DFT results

Calculations on P-4m2 InGaSb2(100) [zincblende (110)] grown on F-43m ZnTe(110) with r²SCAN+rVV10 with HSE06 band edges (remark: not checked against measurements) yield a barrier height for holes going from InGaSb2 to ZnTe of 0.94 eV and a barrier height for electrons going from ZnTe to InGaSb2 of -0.98 eV.
Calculations on R-3m KHoS2(10-14) grown on Pm-3m SrTiO3(110) with r²SCAN+rVV10 with HSE06 band edges (remark: 4f levels left out) yield a barrier height for holes going from KHoS2 to SrTiO3 of 1.98 eV and a barrier height for electrons going from SrTiO3 to KHoS2 of 1.82 eV.